[optPBE-vdW] LaB2C6 [P6/mmm, #191] (remark: doubtful: the cell and its end members may not have kept one structure): energy of mixing from LaC8 and LaB8 in the P6/mmm structure = -307.3 meV/atom